Relaxed structures from a DFT study of Pt on Si's site next to interstitial H in Si (Fd-3m)

They can include metastable forms and reference structures, such as a clean host or a free molecule. Learned potentials proposed many of the starting structures, and made any amorphous part.

A periodic cell (HPtSi255, charge +1), relaxed in r2SCAN:
257
Lattice="-10.8885 10.8885 10.8885 10.8885 -10.8885 10.8885 10.8885 10.8885 -10.8885" pbc="T T T"
Si 9.557 9.538 -9.516
Si 8.174 10.888 -8.166
Si 10.904 8.177 -8.136
Si 9.555 6.805 -6.772
Si 14.949 6.802 -6.778
Si 6.813 9.528 -6.805
Si 10.904 10.858 -5.454
Si 5.448 5.448 -5.449
Si 10.898 5.421 -5.422
Si 16.327 5.439 -5.431
Si 13.522 8.121 -5.399
Si 8.167 8.163 -5.441
Si 5.45 10.888 -5.446
Si 6.806 6.802 -4.08
Si 4.086 9.531 -4.086
Si 9.555 9.495 -4.082
Si 6.82 12.244 -4.091
Si 4.088 14.966 -4.086
Si 12.252 6.741 -4.018
Si 10.888 2.712 -2.713
Si 8.169 5.442 -2.72
Si 13.621 5.401 -2.679
Si 10.898 8.145 -2.699
Si 5.448 8.171 -2.725
Si 2.723 10.889 -2.725
Si 8.183 10.89 -2.729
Si 5.452 13.607 -2.726
Si 9.523 1.354 -1.355
Si 14.974 1.356 -1.355
Si 6.804 4.083 -1.361
Si 4.084 6.814 -1.367
Si 6.816 9.524 -1.368
Si 4.088 12.248 -1.366
Si 1.366 14.976 -1.355
Si 4.084 17.687 -1.368
Si 12.246 4.057 -1.335
Si 9.524 6.795 -1.346
Si 14.974 6.795 -1.347
Si 12.25 9.522 -1.349
Si 2.748 2.815 -0.092
Si 5.429 0.015 0.001
Si 10.886 -0.004 0.005
Si 16.337 -0.002 0.004
Si 8.163 2.722 0.001
Si 13.613 2.706 0.017
Si 10.888 5.435 0.011
Si 5.453 5.459 -0.006
Si 2.722 8.172 -0.005
Si 8.17 8.169 0.005
Si 13.613 8.161 0.009
Si 5.451 10.89 -0.006
Si 2.724 13.607 -0.002
Si -0.004 16.34 0.01
Si 5.44 16.331 0.002
Si 2.712 19.052 -0.018
Si 1.38 1.486 1.236
Si 4.085 4.105 1.35
Si 9.521 -1.363 1.363
Si 14.975 -1.362 1.363
Si 6.8 1.359 1.364
Si 12.247 1.352 1.37
Si 17.7 1.361 1.361
Si 9.523 4.077 1.368
Si 14.974 4.077 1.366
Si 1.361 6.813 1.357
Si 6.807 6.812 1.363
Si 12.25 6.8 1.367
Si 4.087 9.528 1.357
Si 9.53 9.529 1.366
Si 1.362 12.246 1.356
Si 6.808 12.248 1.36
Si -1.354 14.97 1.366
Si 4.084 14.965 1.361
Si 1.386 17.7 1.382
Si 2.703 0.139 2.583
Si 5.415 -2.722 2.744
Si 16.338 -2.72 2.723
Si 8.159 -0.003 2.725
Si 13.613 -0.002 2.724
Si 0.012 2.74 2.704
Si 5.429 2.722 2.707
Si 10.886 2.717 2.727
Si 16.337 2.718 2.724
Si -2.719 5.45 2.722
Si 8.158 5.439 2.721
Si 13.612 5.439 2.726
Si 2.724 5.456 2.719
Si 0 8.169 2.721
Si 5.444 8.17 2.723
Si 10.887 8.162 2.724
Si -2.722 10.887 2.722
Si 2.724 10.888 2.72
Si 8.167 10.889 2.724
Si 0.004 13.603 2.723
Si 5.444 13.607 2.723
Si -2.705 16.34 2.721
Si 2.728 16.321 2.737
H 0.902 -0.219 2.943
Pt 1.481 -1.315 4.038
Si 9.52 -4.081 4.081
Si 14.974 -4.08 4.08
Si 6.795 -1.362 4.084
Si 12.247 -1.356 4.078
Si -1.331 1.35 4.073
Si 4.06 1.365 4.102
Si 9.521 1.359 4.085
Si 14.975 1.359 4.084
Si -4.075 4.08 4.077
Si 1.359 4.098 4.077
Si 6.792 4.079 4.087
Si 12.249 4.079 4.084
Si -1.36 6.81 4.084
Si 4.084 6.811 4.085
Si 9.523 6.8 4.085
Si -4.083 9.527 4.083
Si 1.361 9.528 4.085
Si 6.806 9.528 4.084
Si -1.359 12.245 4.082
Si 4.084 12.246 4.084
Si -4.073 14.978 4.087
Si 1.362 14.959 4.089
Si 6.798 14.973 4.083
Si 10.885 -5.439 5.439
Si 8.158 -2.723 5.445
Si 13.613 -2.71 5.432
Si 5.415 -0.022 5.444
Si 10.884 0.002 5.446
Si -2.708 2.721 5.441
Si 2.712 2.74 5.447
Si 8.154 2.716 5.444
Si 13.611 2.719 5.444
Si -5.439 5.44 5.445
Si 5.442 5.447 5.446
Si 10.885 5.439 5.443
Si 0.002 5.452 5.446
Si -2.723 8.168 5.445
Si 2.723 8.169 5.449
Si 8.165 8.165 5.443
Si 13.612 8.162 5.442
Si -0.002 10.887 5.449
Si 5.445 10.887 5.445
Si -2.718 13.606 5.442
Si 2.725 13.602 5.45
Si 14.972 -6.799 6.797
Si 6.803 -4.087 6.809
Si 12.246 -4.061 6.783
Si 4.061 -1.388 6.809
Si 9.52 -1.359 6.803
Si 1.386 1.341 6.8
Si 6.786 1.354 6.8
Si 12.249 1.364 6.807
Si -1.354 4.083 6.802
Si 4.084 4.09 6.812
Si 9.522 4.08 6.804
Si -4.081 6.803 6.804
Si 1.361 6.81 6.811
Si 6.808 6.807 6.808
Si 12.25 6.8 6.801
Si -1.366 9.526 6.811
Si 4.087 9.529 6.81
Si 9.528 9.527 6.801
Si -4.081 12.248 6.799
Si 1.361 12.244 6.811
Si 6.806 12.248 6.804
Si -1.365 14.957 6.816
Si 4.085 14.958 6.816
Si 13.614 -5.409 8.132
Si 8.167 -5.445 8.168
Si 5.438 -2.736 8.172
Si 10.885 -2.717 8.161
Si 2.728 -0.014 8.178
Si 8.155 0 8.162
Si -0.004 2.712 8.159
Si 5.44 2.721 8.168
Si 10.883 2.726 8.17
Si -2.721 5.443 8.167
Si 2.722 5.449 8.171
Si 8.167 5.443 8.168
Si 13.611 5.44 8.162
Si -5.447 8.165 8.163
Si -0.003 8.168 8.172
Si 5.45 8.166 8.171
Si 10.89 8.165 8.158
Si -2.73 10.89 8.172
Si 2.723 10.885 8.172
Si 8.169 10.889 8.161
Si -5.436 13.617 8.152
Si 5.449 13.601 8.172
Si 6.806 -6.806 9.528
Si 12.24 -6.751 9.473
Si 9.524 -4.076 9.523
Si 6.798 -1.36 9.527
Si 12.248 -1.359 9.523
Si -1.354 1.356 9.53
Si 4.084 1.362 9.534
Si 9.522 1.36 9.525
Si -4.082 4.082 9.527
Si 1.366 4.078 9.523
Si 6.807 4.084 9.529
Si -1.367 6.806 9.531
Si 4.088 6.809 9.533
Si 9.534 6.809 9.528
Si -4.096 9.524 9.532
Si 1.36 9.527 9.532
Si 6.814 9.533 9.531
Si -6.804 12.261 9.505
Si 10.901 -10.87 10.871
Si 8.169 -8.165 10.887
Si 5.449 -5.45 10.898
Si 10.888 -5.431 10.881
Si 8.163 -2.72 10.886
Si 0.004 0 10.896
Si 5.444 -0.001 10.892
Si 10.886 -0.001 10.884
Si -2.722 2.722 10.888
Si 2.724 2.724 10.892
Si 8.166 2.722 10.889
Si -0.005 5.441 10.885
Si 5.452 5.448 10.892
Si -2.734 8.167 10.895
Si 2.723 8.167 10.891
Si 8.18 8.17 10.89
Si 9.526 -6.795 12.242
Si 9.526 -1.36 12.247
Si 1.361 6.803 12.247
Si -6.828 9.509 12.246
Si 6.806 -4.081 12.251
Si 4.084 -1.361 12.254
Si 1.362 1.366 12.254
Si 6.808 1.362 12.252
Si -1.366 4.086 12.25
Si 4.088 4.089 12.251
Si -4.102 6.811 12.257
Si 6.82 6.814 12.255
Si 5.445 -2.723 13.612
Si 2.724 0.003 13.611
Si -0.003 2.727 13.612
Si 5.451 2.728 13.609
Si -2.733 5.449 13.611
Si 2.723 5.447 13.61
Si -0.004 8.165 13.609
Si 4.087 -4.088 14.971
Si 1.361 -1.362 14.971
Si -1.363 1.364 14.971
Si 4.087 1.366 14.972
Si 1.36 4.088 14.969
Si 0 0.001 16.33
Si 5.444 0 16.329
Si -2.726 2.724 16.331
Si 2.722 2.727 16.327
Si 4.084 -1.363 17.688
Si 1.361 1.365 17.686
Si -1.365 4.088 17.686
Si 2.724 0.003 19.043
Si 0 2.73 19.042
Si 1.359 -1.355 20.402
Si -1.363 1.369 20.405

A periodic cell (HPtSi255, net moment 1 μB), relaxed in r2SCAN:
257
Lattice="-10.8885 10.8885 10.8885 10.8885 -10.8885 10.8885 10.8885 10.8885 -10.8885" pbc="T T T"
Si 9.526 6.806 -6.807
Si 6.806 9.532 -6.805
Si 12.248 9.525 -6.803
Si 10.887 5.446 -5.446
Si 16.328 5.444 -5.444
Si 8.167 8.169 -5.446
Si 4.083 4.08 -4.078
Si 9.528 4.085 -4.085
Si 14.969 4.084 -4.084
Si 6.809 6.808 -4.08
Si 12.248 6.808 -4.085
Si 4.126 9.542 -4.051
Si 9.527 9.527 -4.083
Si 6.807 12.251 -4.085
Si 4.084 14.971 -4.086
Si 5.447 2.719 -2.721
Si 10.888 2.724 -2.724
Si 16.335 2.725 -2.726
Si 2.73 5.406 -2.68
Si 8.169 5.444 -2.721
Si 13.609 5.448 -2.726
Si 5.467 8.161 -2.697
Si 10.889 8.168 -2.722
Si 2.731 10.886 -2.714
Si 8.167 10.888 -2.723
Si 5.444 13.611 -2.724
Si 4.08 1.361 -1.361
Si 9.529 1.363 -1.363
Si 14.976 1.367 -1.366
Si 6.806 4.084 -1.361
Si 12.251 4.089 -1.367
Si 4.088 6.801 -1.351
Si 9.529 6.807 -1.36
Si 1.363 9.525 -1.359
Si 4.086 12.253 -1.356
Si 4.077 17.692 -1.366
Si 1.357 4.061 -1.336
Si 6.82 9.529 -1.345
Si 10.898 0.012 0
Si 16.331 0.007 0.002
Si 2.722 2.708 0.015
Si 8.168 2.722 0
Si 13.615 2.732 -0.012
Si 0 5.444 0.004
Si 5.449 5.442 0.008
Si 10.89 5.444 -0.001
Si 2.724 8.165 0.003
Si 8.177 8.165 0.011
Si 0.002 10.887 0
Si 5.446 10.888 0.004
Si 2.72 13.61 0.001
Si 8.165 13.608 -0.003
Si 5.436 16.331 -0.005
Si 2.719 19.054 -0.002
Si 14.956 -1.326 1.376
Si 1.359 1.352 1.37
Si 6.8 1.364 1.357
Si 12.279 1.366 1.353
Si 17.698 1.367 1.357
Si -1.361 4.085 1.363
Si 4.082 4.083 1.365
Si 9.53 4.083 1.36
Si 14.977 4.086 1.355
Si 1.361 6.806 1.363
Si 6.81 6.804 1.367
Si 12.251 6.805 1.361
Si -1.362 9.529 1.362
Si 4.084 9.526 1.364
Si 9.534 9.529 1.367
Si 1.359 12.249 1.362
Si 6.805 12.249 1.364
Si 4.079 14.971 1.361
Si 1.36 17.69 1.356
Si 16.32 -2.702 2.721
Si 2.721 -0.005 2.728
Si 8.157 -0.002 2.713
Si 19.055 0.002 2.719
Si 0 2.722 2.724
Si 5.443 2.721 2.724
Si 10.904 2.72 2.705
Si 16.344 2.732 2.717
Si -2.719 5.448 2.723
Si 2.722 5.444 2.724
Si 8.171 5.441 2.725
Si 13.614 5.443 2.719
Si -0.001 8.167 2.722
Si 5.446 8.166 2.725
Si 10.891 8.165 2.725
Si 2.716 10.883 2.723
Si 8.168 10.889 2.724
Si -0.003 13.612 2.722
Si 5.429 13.596 2.722
Si 2.72 16.333 2.722
Si -0.002 19.053 2.719
Si 13.557 -0.007 2.775
Si 4.081 -4.083 4.083
Si 14.955 -4.052 4.086
Pt 12.242 -1.484 4.091
Si 6.803 -1.364 4.081
Si 9.558 1.336 4.055
Si -1.362 1.361 4.083
Si 4.082 1.361 4.085
Si 14.98 1.366 4.054
Si -4.077 4.089 4.082
Si 1.361 4.084 4.085
Si 6.816 4.071 4.082
Si 12.253 4.081 4.079
Si -1.36 6.808 4.084
Si 4.088 6.801 4.084
Si 9.529 6.804 4.085
Si -4.084 9.529 4.082
Si 1.358 9.525 4.084
Si 6.806 9.528 4.085
Si 4.074 12.241 4.085
Si -1.365 12.253 4.083
Si 6.78 14.949 4.087
Si 1.359 14.972 4.083
H 11.379 -2.542 4.955
Si 10.894 -5.427 5.439
Si 2.721 -2.721 5.445
Si 8.163 -2.731 5.435
Si -0.001 0.002 5.446
Si 5.444 -0.002 5.442
Si 10.912 -0.044 5.42
Si 16.333 0.012 5.435
Si -2.721 2.724 5.444
Si 2.722 2.724 5.447
Si 8.185 2.701 5.44
Si 13.627 2.72 5.428
Si -5.443 5.444 5.442
Si 0.001 5.446 5.445
Si 5.451 5.437 5.446
Si 10.892 5.441 5.44
Si -2.723 8.168 5.444
Si 2.725 8.165 5.446
Si 8.167 8.166 5.445
Si 13.608 8.165 5.441
Si -0.002 10.891 5.445
Si 5.445 10.889 5.445
Si -2.728 13.617 5.445
Si 2.72 13.611 5.444
Si 16.321 -5.43 5.453
Si 13.638 -2.726 5.554
Si 9.533 -6.795 6.799
Si 6.804 -4.083 6.804
Si 4.082 -1.359 6.806
Si 9.538 -1.37 6.794
Si 12.277 1.336 6.774
Si 1.361 1.365 6.809
Si 6.812 1.354 6.801
Si -1.36 4.085 6.805
Si 4.084 4.083 6.809
Si 9.534 4.074 6.798
Si -4.085 6.807 6.803
Si 1.363 6.806 6.806
Si 6.807 6.803 6.807
Si 12.247 6.804 6.804
Si -1.361 9.527 6.805
Si 4.085 9.528 6.806
Si 9.527 9.528 6.806
Si -4.082 12.248 6.805
Si 1.361 12.25 6.806
Si 6.808 12.251 6.805
Si 12.281 -4.118 6.851
Si 10.892 2.701 8.147
Si 10.888 -8.164 8.164
Si 8.168 -5.441 8.164
Si 5.442 -2.722 8.165
Si 10.898 -2.731 8.169
Si 2.722 0.003 8.168
Si 8.168 -0.008 8.164
Si -0.001 2.728 8.172
Si 5.449 2.721 8.164
Si -2.724 5.444 8.164
Si 2.723 5.448 8.172
Si 8.169 5.438 8.163
Si 13.608 5.441 8.161
Si -5.456 8.165 8.156
Si 0.002 8.169 8.166
Si 5.444 8.166 8.17
Si 10.887 8.166 8.166
Si -2.722 10.888 8.166
Si 2.724 10.89 8.166
Si 8.165 10.888 8.168
Si 9.528 -9.526 9.524
Si 6.808 -6.803 9.525
Si 4.083 -4.082 9.526
Si 9.529 -4.083 9.528
Si 1.362 -1.36 9.528
Si 6.805 -1.365 9.528
Si -1.361 1.36 9.526
Si 4.084 1.365 9.528
Si 9.531 1.354 9.52
Si -4.084 4.084 9.526
Si 1.36 4.093 9.536
Si 6.805 4.084 9.528
Si 12.25 4.071 9.516
Si -1.364 6.808 9.523
Si 4.078 6.814 9.536
Si 9.525 6.803 9.526
Si -4.1 9.529 9.512
Si 1.36 9.532 9.527
Si 6.802 9.529 9.53
Si 10.887 -10.888 10.887
Si 8.17 -8.163 10.885
Si 5.447 -5.44 10.885
Si 2.722 -2.721 10.888
Si 8.168 -2.722 10.89
Si 0.001 0.001 10.889
Si 5.444 0.002 10.888
Si 2.723 2.73 10.892
Si 8.168 2.721 10.883
Si 10.886 5.437 10.881
Si -0.009 5.459 10.9
Si 5.442 5.45 10.891
Si -2.747 8.161 10.865
Si 2.723 8.187 10.901
Si 8.163 8.166 10.889
Si -5.448 10.888 10.886
Si 6.807 -4.082 12.25
Si 4.083 -1.361 12.249
Si 1.362 1.364 12.249
Si 6.804 1.365 12.248
Si -1.367 4.081 12.249
Si 9.524 4.083 12.248
Si -4.093 6.801 12.245
Si -6.809 9.526 12.248
Si -1.393 9.542 12.206
Si 9.526 9.528 12.247
Si 4.077 4.098 12.255
Si 1.358 6.837 12.266
Si 6.797 6.814 12.255
Si 5.444 -2.721 13.61
Si 2.722 0.002 13.61
Si 8.164 0.003 13.61
Si 0.001 2.725 13.61
Si 5.44 2.73 13.61
Si -2.764 5.407 13.602
Si 8.161 5.448 13.609
Si 2.711 5.462 13.621
Si -5.448 8.165 13.608
Si -0.11 8.164 13.584
Si -1.407 6.771 14.94
Si 4.083 -4.083 14.97
Si 1.361 -1.36 14.971
Si -1.36 1.363 14.972
Si 4.083 1.364 14.97
Si 1.358 4.087 14.975
Si 6.796 4.093 14.972
Si 0 0.002 16.333
Si 5.443 0.001 16.331
Si -2.72 2.724 16.333
Si 2.722 2.725 16.332
Si 4.077 -1.359 17.687
Si 1.361 1.363 17.693
Si 2.72 0.001 19.053
Si 1.359 -1.361 20.414

A periodic cell (HPtSi255, charge -1), relaxed in r2SCAN:
257
Lattice="-10.8885 10.8885 10.8885 10.8885 -10.8885 10.8885 10.8885 10.8885 -10.8885" pbc="T T T"
Si 9.524 9.532 -9.519
Si 10.895 8.174 -8.163
Si 9.538 6.816 -6.803
Si 8.161 8.165 -5.445
Si 13.615 8.159 -5.445
Si 10.881 10.894 -5.445
Si 6.797 6.801 -4.086
Si 12.248 6.801 -4.086
Si 9.523 9.527 -4.086
Si 6.799 12.253 -4.085
Si 8.162 5.44 -2.728
Si 13.613 5.442 -2.726
Si 5.441 8.167 -2.725
Si 10.887 8.165 -2.727
Si 2.722 10.889 -2.721
Si 8.163 10.891 -2.727
Si 5.44 13.615 -2.724
Si 2.719 16.307 -2.685
Si 14.971 1.365 -1.359
Si 1.362 4.087 -1.351
Si 6.801 4.079 -1.366
Si 12.246 4.086 -1.364
Si 17.69 4.084 -1.358
Si 4.082 6.8 -1.366
Si 9.522 6.801 -1.371
Si 1.36 9.525 -1.361
Si 6.805 9.524 -1.367
Si 4.085 12.248 -1.358
Si 9.529 12.246 -1.366
Si 6.805 14.969 -1.358
Si 4.083 1.361 -1.348
Si 1.361 14.951 -1.335
Si 1.358 20.412 -1.349
Si -0.002 0 0.008
Si 5.447 0.001 0.01
Si 10.885 0.002 -0.002
Si 16.321 0.003 0.012
Si 2.723 2.725 0.009
Si 8.165 2.724 -0.001
Si 13.608 2.731 0.001
Si 19.051 2.723 0.003
Si -0.003 5.447 0.006
Si 5.445 5.444 -0.001
Si 16.324 5.449 0
Si 10.888 5.451 -0.005
Si 2.723 8.163 -0.002
Si 8.169 8.167 -0.009
Si 13.603 8.168 -0.002
Si 5.451 10.886 0
Si 10.887 10.884 -0.006
Si 2.724 13.595 0.017
Si 8.17 13.604 0
Si 0.001 16.323 0.017
Si 5.445 16.328 0.007
Si 4.085 -1.363 1.367
Si 9.532 -1.362 1.366
Si 14.962 -1.362 1.367
Si 1.358 1.364 1.367
Si 6.808 1.363 1.365
Si 12.246 1.366 1.358
Si 17.685 1.369 1.367
Si 4.084 4.086 1.365
Si 9.525 4.09 1.356
Si 14.956 4.102 1.369
Si 1.359 6.809 1.364
Si 6.811 6.803 1.356
Si 12.212 6.835 1.363
Si 4.087 9.524 1.359
Si 9.551 9.492 1.357
Si 1.359 12.238 1.37
Si 6.821 12.236 1.368
Si -1.36 14.966 1.37
Si 4.09 14.962 1.369
Si 1.364 17.691 1.369
Si 16.324 -2.724 2.728
Si 2.724 0.003 2.725
Si 8.17 0.001 2.724
Si 13.605 0.004 2.722
Si 19.047 0.005 2.726
Si -0.007 2.728 2.725
Si 5.446 2.725 2.726
Si 10.888 2.731 2.719
Si 16.32 2.736 2.723
Si 2.722 5.448 2.724
Si 8.173 5.451 2.727
Si 13.583 5.475 2.717
Si -0.006 8.168 2.722
Si 5.452 8.166 2.719
Si 2.725 10.882 2.724
Si 8.194 10.862 2.714
Si -0.003 13.602 2.729
Si 5.457 13.599 2.724
Si -2.706 16.35 2.725
Si 2.726 16.325 2.727
Si 10.954 8.243 2.783
Si 9.551 6.829 4.05
Si 1.365 -1.356 4.086
Si 6.809 -1.363 4.083
Si 12.251 -1.362 4.082
Si 17.687 -1.36 4.085
Si -1.375 1.373 4.085
Si 4.085 1.364 4.083
Si 9.531 1.365 4.081
Si 14.965 1.367 4.083
Si 1.358 4.088 4.083
Si 6.809 4.088 4.078
Si 12.242 4.097 4.085
Si -1.371 6.81 4.083
Si 4.086 6.81 4.081
Si 14.872 6.886 4.098
Si 1.358 9.529 4.082
Si 6.819 9.521 4.084
Si -1.37 12.243 4.085
Si 4.089 12.244 4.084
Si 9.609 12.151 4.09
Si -4.059 14.997 4.082
Si 1.361 14.966 4.085
Si 8.171 -2.727 5.442
Si 13.606 -2.726 5.446
Si 5.445 -0.002 5.442
Si 10.895 0.002 5.439
Si 16.325 0.003 5.443
Si -2.745 2.742 5.442
Si 2.719 2.724 5.442
Si 8.167 2.724 5.441
Si 13.605 2.731 5.441
Si -0.006 5.45 5.441
Si 5.446 5.446 5.441
Si 10.872 5.453 5.444
Si 16.278 5.495 5.441
Si 8.175 8.149 5.442
Si -2.736 8.171 5.441
Si 2.724 8.174 5.438
Si -0.005 10.885 5.446
Si 5.453 10.883 5.441
Si -2.732 13.604 5.444
Si 2.725 13.605 5.444
Si 8.218 13.556 5.438
Si -0.002 16.328 5.444
Si 10.94 10.755 5.526
Si 13.481 8.201 5.561
Si 6.809 -4.089 6.804
Si 12.246 -4.091 6.806
Si 4.084 -1.363 6.802
Si 9.538 -1.363 6.794
Si 14.967 -1.362 6.804
Si 1.358 1.363 6.802
Si 6.809 1.361 6.797
Si 12.252 1.364 6.804
Si -1.367 4.087 6.803
Si 4.083 4.088 6.797
Si 9.526 4.084 6.804
Si 14.962 4.092 6.808
Si -4.097 6.813 6.807
Si 1.357 6.819 6.792
Si 6.806 6.805 6.804
Si -6.817 9.505 6.832
Si -1.37 9.525 6.806
Si 4.086 9.531 6.804
Si -4.11 12.235 6.791
Si 1.359 12.247 6.805
Si 6.817 12.24 6.805
Si -1.367 14.964 6.802
Si 4.087 14.966 6.804
Si 12.223 6.76 6.868
Si 9.5 9.498 6.851
Si 8.182 0 8.148
Si 2.722 5.465 8.144
Si 10.895 -8.166 8.179
Si 8.168 -5.454 8.162
Si 13.611 -5.454 8.161
Si 5.447 -2.725 8.162
Si 10.886 -2.727 8.167
Si 2.722 0 8.16
Si -0.003 2.726 8.161
Si 5.447 2.726 8.153
Si 10.891 2.724 8.166
Si -2.731 5.446 8.163
Si 8.165 5.443 8.17
Si 10.87 8.145 8.208
Si -5.435 8.17 8.19
Si -0.005 8.166 8.166
Si 5.446 8.17 8.165
Si -8.163 10.888 8.186
Si -2.733 10.89 8.161
Si 2.722 10.889 8.167
Si 8.152 10.883 8.192
Si -5.451 13.604 8.164
Si -0.001 13.61 8.165
Si 5.451 13.606 8.163
Si 9.527 -9.528 9.533
Si 4.077 -4.079 9.525
Si 9.521 -4.087 9.53
Si 1.36 -1.36 9.519
Si 6.826 -1.358 9.501
Si 4.089 1.369 9.509
Si 9.533 1.361 9.521
Si 1.363 4.111 9.495
Si 6.804 4.083 9.525
Si -6.804 6.802 9.538
Si -1.365 6.801 9.53
Si 4.083 6.813 9.521
Si -4.075 9.529 9.543
Si 1.358 9.528 9.527
Si 6.792 9.528 9.546
Si -1.368 12.249 9.522
Si 9.514 6.793 9.558
Si 5.472 0.008 10.849
Si 2.729 2.76 10.84
Si 8.154 -2.723 10.889
Si 10.886 -0.004 10.888
Si 8.174 2.723 10.883
Si -0.001 5.436 10.888
Si 5.444 5.453 10.882
Si -8.166 8.164 10.897
Si -2.716 8.164 10.898
Si 2.718 8.166 10.888
Si 8.157 8.168 10.905
Si 9.52 -1.362 12.248
Si 4.103 -1.335 12.19
Si 1.381 1.397 12.175
Si 6.811 1.368 12.237
Si 4.089 4.091 12.236
Si 1.36 6.8 12.248
Si 9.517 -6.799 12.254
Si 6.777 -4.069 12.26
Si -1.35 4.061 12.258
Si -4.077 6.797 12.256
Si 6.799 6.807 12.258
Si 2.771 0.076 13.482
Si 8.149 -5.433 13.61
Si 5.402 -2.697 13.611
Si 8.156 -0.002 13.607
Si 0.022 2.687 13.606
Si 5.487 2.767 13.598
Si -2.712 5.43 13.611
Si 2.72 5.436 13.607
Si -5.44 8.161 13.614
Si 0.003 8.162 13.612
Si 4.111 1.392 14.887
Si 6.771 -6.773 14.977
Si 6.786 -1.357 14.97
Pt 1.499 -1.254 14.958
Si -4.051 4.05 14.976
Si 1.365 4.066 14.969
Si -6.794 6.792 14.974
Si -1.357 6.797 14.972
Si 4.076 6.799 14.973
H 2.499 -0.293 15.778
Si 5.401 -0.002 16.311
Si 2.723 2.684 16.31
Si -5.425 5.423 16.331
Si 0.004 5.431 16.329
Si 5.437 5.436 16.332
Si 1.35 1.34 17.707
Si -1.353 4.068 17.693
Si 4.069 4.06 17.681
